First-principles data

Crystal & Symmetry & Theory & Theoretical E$_{gap}$ [eV] \\
\hline
CsGa$_{5}$S$_{6}$Se$_{3}$Te$_{3}$Zn$_{4}$ & P1 & r²SCAN+rVV10 & 2.47 \\
Ca$_{2}$MgTe$_{3}$ & P6$_{3}$/mcm & r²SCAN+rVV10 & 2.00 \\